First-principles data

[PBEsol on r2SCAN geometries] ScAl3 (space group Pm-3m), Ag impurity, chemical potentials bounded by the elemental phases or spontaneous vacancy formation, competing compounds not considered (remark: the same calculation in r2SCAN missed its lab check): Al-rich equilibrium activation enthalpy of diffusion via V_Al, with its most stable site as the zero of energy = 2.74 eV, equilibrium activation energy Q for diffusion via Al vacancies in the Sc-rich limit, measured from its lowest-energy site = 2.11 eV